crystal, symmetry, case, functional, result
Mn2V3O8, C2/m, -, r2SCAN+U, magnetic moment 0.00 μB/atom
K2CuCl5, I4mm, -, optB86b-vdW, ρ_calc 2.54 g/cm^3; E_hull (compound itself excluded from the hull) 28 meV atom⁻¹
half-Heusler ScNiSb, -, -, r2SCAN+rVV10, shear modulus of elasticity 76 GPa; Young's modulus 188 GPa
SrIr2O6, P-31m, (10-11) face, r2SCAN, ionisation energy 5.30 eV
Ca3Pt4Zn7, C2/m, -, r2SCAN, cell volume per atom 18.1 A^3/atom
V5C2, P-1, -, r2SCAN, ρ_calc 5.86 g/cm^3; E_hull (compound itself excluded from the hull) 48 meV atom⁻¹; cohesive energy E_c 5.93 eV atom⁻¹; electronic density of states at the Fermi level N(E_F) 0.58 per eV per atom
Sc5Ge2, C2/c, (11-1) face, r2SCAN, surface energy per unit area 1.33 J/m2
Nb2C, P-3m1, -, PBEsol, logarithmic average phonon frequency ω_log 16.3 meV; intrinsic London penetration depth 73 nm; ξ_0 (clean limit) 1210 nm; λ_ep⟨(ħω)²⟩ 386 meV²
2H-LiNbS2, -, -, r2SCAN+rVV10, magnetic moment 0.00 μB/atom
Ag5Zn4Al, P4/mmm, -, r2SCAN, shear modulus of elasticity 26 GPa; Young's modulus 71 GPa
cadmium gallium sulfide (CdGa2S4), I-4, temperature: 300, "Boltzmann equation in PET-MAD, on a structure that the potential relaxed and DFT didn't", "direction-averaged lattice thermal conductivity at room temperature from the phonon BTE with a machine-learning interatomic potential 7.32 W/m·K; highest principal lattice thermal conductivity at room temperature from the Peierls–Boltzmann equation with a machine-learned force field 7.44 W/m·K; lattice thermal conductivity along the least conductive direction at room temperature (BTE, machine-learned potential) 7.26 W/m·K; κ_L,max/κ_L,min at room temperature (MLIP, BTE) 1.02; mean lattice contribution to the thermal conductivity at room temperature with all elements monoisotopic (Boltzmann equation, machine-learnt potential) 7.53 W/m·K; average phonon broadening relative to mode frequency at room temperature from the BTE with a machine-learning force field 1.10 %"
Y3HgTe2, Immm, -, isotropic Eliashberg theory in r2SCAN, superconducting transition temperature from isotropic Eliashberg theory 0.0 K
SrGa2P2, R-3m, -, r2SCAN+rVV10, shear modulus of elasticity 50 GPa; Young's modulus 121 GPa
CdAs2O6, P-31m, -, DD-r2SCANH with spin-orbit coupling, "DD-r²SCANH direct–fundamental gap difference E_g,dir − E_g 0.46 eV"
monoclinic Nb6C5, -, -, r2SCAN, "plasma energy ħω_p (r2SCAN) 3.72 eV; line resistivity at 8 nm linewidth and 300 K (square cross-section, r2SCAN) 44.1 μΩ cm; phonon contribution to the resistivity at 77 K (Ziman formula, r2SCAN meta-GGA) 2.87 μΩ cm; electron transport lifetime τ_tr at room temperature (Drude model, r2SCAN) 10.2 fs; r2SCAN relative temperature coefficient of the electron-phonon resistivity, d(ln ρ)/dT, at room temperature 0.455 % per K; resistivity anisotropy ρ_max/ρ_min 1.50"
Ti2AlSi3, Amm2, (115) face, r2SCAN+rVV10, surface energy per unit area 2.01 J/m2
GeSi7, P-43m, -, an optimally tuned hybrid with spin-orbit coupling, theoretical band gap 0.92 eV
LiSr3In, Cmcm, -, r2SCAN+rVV10, width of the photon-energy range with indefinite permittivity 0.00 eV; CIELAB chroma C*_ab 11; CIELAB L* 72; redness (a*) 11; CIE 1976 colour parameter b* 1; smallest principal plasma frequency ħω_p 2.16 eV
RbNaS, P4/nmm, -, r2SCAN+rVV10, formation enthalpy -1.30 eV atom⁻¹
Mg3ReH7, P6_3/mmc, -, DD-r2SCANH with spin-orbit coupling, "DD-r²SCANH direct–fundamental gap difference E_g,dir − E_g 0.05 eV"
Fe3Ga4, C2/m, -, r2SCAN, formation enthalpy -0.11 eV atom⁻¹
Ca3Ga2Ge4O14, C2, -, r2SCAN, LTC in the direction of easiest heat flow at room temperature from the phonon Boltzmann equation at the r2SCAN level 1.59 W/m·K
CaGaGe, P6_3/mmc, (10-14) face, r2SCAN, surface energy per unit area 0.68 J/m2
Si2Se, Pmmn, -, optB86b-vdW, magnetic moment 0.00 μB/atom